Crystal & Space group & System & Method & Remark & Result \\
\hline
intermetallic Ni$_{2}$Sn(10$\bar{1}$0) surface & P6$_{3}$/mmc & 11.0 Å film & LDA & - & DOS near E$_{F}$ (about ±0.2 eV) 0.731 states/eV per atom \\
intermetallic Ti$_{2}$MoCu & P4/mmm & - & PBEsol & - & DOS near E$_{F}$ (about ±0.2 eV) 0.957 states/eV per atom; mean carrier speed at the Fermi energy 3.262 10⁵ m/s; VRH shear modulus G 46.67 GPa; E$_{Hill}$ 127.4 GPa; elastic constant C$_{11}$ 241.4 GPa; elastic constant C$_{12}$ 144.4 GPa \\
intermetallic Ta$_{3}$Ru & Fm$\bar{3}$m & - & TASK & - & DOS near E$_{F}$ (about ±0.2 eV) 0.564 states/eV per atom; mean carrier speed at the Fermi energy 5.474 10⁵ m/s \\
intermetallic PdCuAl$_{2}$(110) surface & Fm$\bar{3}$m & 12.7 Å film & r2SCAN+SOC & - & DOS near E$_{F}$ (about ±0.2 eV) 0.280 states/eV per atom \\
Au2 Ca1 Cu1 In3 Y2(110) surface & Amm2 & 3.6 Å film & PBEsol & - & DOS near E$_{F}$ (about ±0.2 eV) 0.790 states/eV per atom \\
intermetallic Fe$_{4}$Ni$_{3}$(11$\bar{2}$0) surface & R3m & 3.7 Å film & r2SCAN & - & DOS near E$_{F}$ (about ±0.2 eV) 0.652 states/eV per atom; spin polarisation near the Fermi level -58.47 %; highest spin moment of any atom 3.185 Bohr magnetons \\
O1 Si1 Ti3(110) surface & Cmcm & 11.9 Å film & HSE06 & - & DOS near E$_{F}$ (about ±0.2 eV) 0.359 states/eV per atom \\
U2Co2Sn & P4/mbm & (100) surface, 3.6 Å film & PBEsol+SOC & - & DOS near E$_{F}$ (about ±0.2 eV) 2.307 states/eV per atom; highest spin moment of any atom 1.901 Bohr magnetons; largest orbital moment magnitude on any atom 2.220 Bohr magnetons \\
intermetallic Ta$_{3}$W & - & film with its surfaces parallel to the (110) planes, about 9 Å thick, with V for the outermost W & PBEsol & - & DOS near E$_{F}$ (about ±0.2 eV) 1.191 states/eV per atom \\
vanadium cobalt nickel silicide (V$_{3}$CoNi$_{2}$Si$_{3}$) & P3m1 & (11$\bar{2}$0) slab, 7.4 Å film & r2SCAN & - & DOS near E$_{F}$ (about ±0.2 eV) 0.693 states/eV per atom \\
intermetallic NbAuAl(100) surface & I4mm & 8.9 Å film & r2SCAN+SOC & - & DOS near E$_{F}$ (about ±0.2 eV) 0.555 states/eV per atom \\
Sc2ZnGa & Fm-3m & (110) surface, 4.7 Å film & PBEsol & doubtful & DOS near E$_{F}$ (about ±0.2 eV) 1.177 states/eV per atom \\
titanium niobium carbide (TiNb$_{4}$C$_{4}$) & I4/m & (001) slab, 8.9 Å film & r2SCAN+SOC & doubtful & DOS near E$_{F}$ (about ±0.2 eV) 0.330 states/eV per atom \\
intermetallic TiTaMo$_{2}$(110) surface & P4mm & 11.1 Å film & PBEsol & - & DOS near E$_{F}$ (about ±0.2 eV) 1.011 states/eV per atom \\
intermetallic Ti$_{2}$V$_{2}$Mn & I4/mmm & - & v2-sregTM & - & DOS near E$_{F}$ (about ±0.2 eV) 1.125 states/eV per atom \\
Ti4Al & Imma & (100) surface, 6.6 Å film & PBEsol & - & DOS near E$_{F}$ (about ±0.2 eV) 1.655 states/eV per atom \\
intermetallic ScRhAu$_{2}$(100) surface & I$\bar{4}$m2 & 6.1 Å film & r2SCAN & - & DOS near E$_{F}$ (about ±0.2 eV) 0.526 states/eV per atom \\
intermetallic Pd$_{3}$Ag$_{2}$Sn(010) surface & Cmmm & 18.4 Å film & vdW-DF & - & DOS near E$_{F}$ (about ±0.2 eV) 0.269 states/eV per atom \\
gold antimonide (Au$_{3}$Sb$_{2}$) & R$\bar{3}$m & - & rev-vdW-DF2 & - & DOS near E$_{F}$ (about ±0.2 eV) 0.428 states/eV per atom \\
intermetallic Y$_{2}$CuGa & - & film with its surfaces parallel to the (110) planes, about 7 Å thick & HSE06 & - & DOS near E$_{F}$ (about ±0.2 eV) 0.519 states/eV per atom \\
intermetallic TaTcIrAl & F$\bar{4}$3m & - & r2SCAN & - & DOS near E$_{F}$ (about ±0.2 eV) 0.027 states/eV per atom \\
Mg2Pd4AuBi & R-3m & - & PBEsol & - & DOS near E$_{F}$ (about ±0.2 eV) 0.398 states/eV per atom; elastic constant C$_{11}$ 183.4 GPa; elastic constant C$_{12}$ 105.4 GPa; elastic constant C$_{13}$ 93.93 GPa; elastic constant C$_{33}$ 160.7 GPa; elastic constant C$_{44}$ 21.85 GPa \\
MnSi2 & I4/mmm & - & LDA & - & DOS near E$_{F}$ (about ±0.2 eV) 0.357 states/eV per atom; mean carrier speed at the Fermi energy 3.782 10⁵ m/s; spin polarisation near the Fermi level 51.92 %; highest spin moment of any atom 0.918 Bohr magnetons; MAE per atom (> 0 for easy axis) 0.010 meV atom⁻¹; magnetocrystalline anisotropy energy density (positive for an easy axis) 0.133 MJ/m³ \\
intermetallic RhPd$_{5}$(101) surface & P4/mmm & 8.0 Å film & AM05 & - & DOS near E$_{F}$ (about ±0.2 eV) 2.245 states/eV per atom \\
MnFe3PtNi3 & Imm2 & (010) surface, 9.0 Å film & HISS & - & DOS near E$_{F}$ (about ±0.2 eV) 0.175 states/eV per atom; spin polarisation near the Fermi level 25.40 %; highest spin moment of any atom 4.490 Bohr magnetons \\
intermetallic FeCo$_{2}$Pt & I$\bar{4}$m2 & - & HISS & - & DOS near E$_{F}$ (about ±0.2 eV) 0.456 states/eV per atom; spin polarisation near the Fermi level -61.60 %; highest spin moment of any atom 3.437 Bohr magnetons \\
intermetallic MnPd$_{3}$Al$_{4}$ & P4/mmm & - & HSE12 & - & DOS near E$_{F}$ (about ±0.2 eV) 0.255 states/eV per atom; spin polarisation near the Fermi level -10.13 %; highest spin moment of any atom 3.637 Bohr magnetons \\
iridium aluminum boride (Ir$_{6}$Al$_{2}$B) & - & film with its surfaces parallel to the (111) planes, about 9 Å thick (on the ordered crystal's own axes), with Cd for the outermost Al & LDA & - & DOS near E$_{F}$ (about ±0.2 eV) 0.800 states/eV per atom \\
titanium vanadium oxide (Ti$_{2}$VO$_{4}$) & Fdd2 & (100) slab, 9.5 Å film & PBEsol & - & DOS near E$_{F}$ (about ±0.2 eV) 0.491 states/eV per atom; spin polarisation near the Fermi level 20.10 %; highest spin moment of any atom 1.657 Bohr magnetons \\
intermetallic Pt$_{2}$Ag(001) surface & P2$_{1}$/m & 8.3 Å film & mBEEF & - & DOS near E$_{F}$ (about ±0.2 eV) 1.029 states/eV per atom \\
intermetallic Fe$_{3}$Co$_{4}$ & - & film with its surfaces parallel to the (001) planes, about 10 Å thick ({100} on the underlying cubic axes) & LDA & - & DOS near E$_{F}$ (about ±0.2 eV) 0.630 states/eV per atom; spin polarisation near the Fermi level -35.72 %; highest spin moment of any atom 2.642 Bohr magnetons \\
intermetallic YbZnPb & - & film with its surfaces parallel to the (10$\bar{1}$0) planes, about 8 Å thick, with Li for the outermost Zn & PBEsol & doubtful & DOS near E$_{F}$ (about ±0.2 eV) 2.849 states/eV per atom \\